{"compound": "In₄SbSe₃", "space_group": "I4/mmm", "system": "(001) biaxial strain, ε = -1%", "method": "MS-PBEl", "density of electronic states g(E) within roughly 0.2 eV on either side of the Fermi level [states/eV per atom]": 0.366}
{"compound": "TaS₂ (tantalum disulphide)", "space_group": "R3̄m", "system": "ε_[0001] = -2%, uniaxial", "method": "rev-vdW-DF2", "density of electronic states g(E) within roughly 0.2 eV on either side of the Fermi level [states/eV per atom]": 0.510, "strain energy per atom [meV/atom]": 1.583, "uniaxial stress (tension positive) [GPa]": -1.218}
{"compound": "HfNi₂Al₅", "space_group": "I4/mmm", "system": "(001) biaxial strain, ε = -3%", "method": "r²SCAN", "density of electronic states g(E) within roughly 0.2 eV on either side of the Fermi level [states/eV per atom]": 0.259, "strain energy per atom [meV/atom]": 22.76, "average in-plane stress (tensile positive) [GPa]": -8.939}
{"compound": "YSn₂", "space_group": "Cmcm", "method": "GGA-PBEsol", "density of electronic states g(E) within roughly 0.2 eV on either side of the Fermi level [states/eV per atom]": 0.438}
{"compound": "LaPtPb₂Si", "space_group": "I4mm", "system": "ε_[110] = -2.4%, uniaxial", "method": "optB88-vdW", "density of electronic states g(E) within roughly 0.2 eV on either side of the Fermi level [states/eV per atom]": 0.464, "strain energy per atom [meV/atom]": 2.833, "uniaxial stress (tension positive) [GPa]": -1.410}
{"compound": "ZrNbMnFe", "space_group": "F4̄3m", "method": "SG4", "density of electronic states g(E) within roughly 0.2 eV on either side of the Fermi level [states/eV per atom]": 0.497, "Fermi-surface average of v_F [10⁵ m/s]": 2.733, "Hill shear modulus [GPa]": 77.22, "Young's modulus (Voigt–Reuss–Hill average) [GPa]": 205.5, "single-crystal elastic constant C11 [GPa]": 382.1, "single-crystal elastic constant C12 [GPa]": 112.5}
{"compound": "In₂ZnSiO₄", "space_group": "C2/m", "system": "(001) biaxial strain, ε = +4.5%", "method": "r²SCAN", "density of electronic states g(E) within roughly 0.2 eV on either side of the Fermi level [states/eV per atom]": 0.036, "strain energy per atom [meV/atom]": 46.57, "average in-plane stress (tensile positive) [GPa]": 12.58}
{"compound": "TaPt₆Sb", "space_group": "P4/mmm", "method": "optB86b-vdW", "density of electronic states g(E) within roughly 0.2 eV on either side of the Fermi level [states/eV per atom]": 0.749}